compound	case	theory	remark	θ(Cp-Mo-H) [°]
gaseous MoCpH(CO)2	name: dicarbonyl(cyclopentadienyl)hydridomolybdenum	ωB97X-D3(BJ)	a ground state's spin is unsure	106